a constant relaxation time in r2SCAN with spin-orbit coupling gives SrSn2Sb2 (R-3m, no. 166) (temperature: 300, doping: 20) an n-type Seebeck coefficient S (CRTA, n = 10²⁰ cm⁻³, T = 300 K) of -121 μV K⁻¹ and a p-type Seebeck coefficient S (CRTA, p = 10²⁰ cm⁻³, T = 300 K) of 52 μV K⁻¹.